First-principles data

monoclinic KAlSeS in C2, No. 5 was studied in PBE0 (remark: doubtful: it includes the strain energy of another functional's geometry), where its mixing energy relative to KAlS₂ and KAlSe₂ in the C2 structure equals 6.906 meV/atom.